crystal & case & theory & remark & result \\
\hline
native copper oxide modeled as Cu2O(100) with 5.6 bridging OH nm⁻² & reaction O-H* + MoOCl4 → O-MoOCl3* + HCl, surface cell area 1.43 nm², p = 10 Pa & transition-state theory on r²SCAN+rVV10 & this method missed its lab check on sticking probabilities; a spin crossing wasn't calculated; an electron probably moves on adsorption; with estimated vibrations & Arrhenius activation energy of the reaction from the adsorbed state (250 °C) 0.55 eV; log10 of the prefactor of the reaction from the adsorbed state in s⁻¹ (250 °C) 12.5; log10 of the rate constant of the reaction from the adsorbed state in s⁻¹ (250 °C) 7.2 \\
bare (110) face of tungsten & reaction Hf(NMe2)4 → C8H23HfN4* + H* (by C-H scission; Hf(NMe2)4 = tetrakis(dimethylamido)hafnium) at a full inhibitor layer of methanesulfonic acid (bound by MeSO3H → CH3SO3* + ½ H2; 6.1 per nm²), less one molecule per cell,, surface cell area 1.48 nm², p = 10 Pa & transition-state theory on rev-vdW-DF2//r²SCAN+rVV10 & not checked against measurements; a lower path may exist; an unconfirmed saddle; its electronic state is in doubt; the inhibitors move aside, over an unknown barrier; with estimated vibrations & Arrhenius activation energy of the reaction from the adsorbed state (250 °C) 1.61 eV; log10 of the rate constant of the reaction from the adsorbed state in s⁻¹ (250 °C) -7.0 \\
bare (111) face of copper & reaction pyrrole → NC4H4* + H* (by N-H scission), surface cell area 0.88 nm², p = 10 Pa & transition-state theory on rev-vdW-DF2//r²SCAN+rVV10 & this method missed its lab check on sticking probabilities & Arrhenius activation energy of the reaction from the adsorbed state (250 °C) 1.02 eV; log10 of the rate constant of the reaction from the adsorbed state in s⁻¹ (250 °C) 2.8; log10 of the reverse rate constant in s⁻¹ (250 °C) 5.3; log10 of the reaction probability per collision (250 °C) -7.9 \\
Mo(110), with half a layer of O in threefold hollows (2×1) & reaction SiMe3(NMe2) → C5H14NSi* + H* (by C-H scission, on the surface's metal atoms; SiMe3(NMe2) = (dimethylamino)trimethylsilane), 1.12 nm² cell, gas at 10 Pa & transition-state theory on rev-vdW-DF2//r²SCAN+rVV10 & this method missed its lab check on sticking probabilities & Arrhenius activation energy of the reaction from the adsorbed state (250 °C) 0.21 eV; log10 of the rate constant of the reaction from the adsorbed state in s⁻¹ (250 °C) 12.7; log10 of the reverse rate constant in s⁻¹ (250 °C) 12.5; log10 of the reaction probability per collision (250 °C) -0.7 \\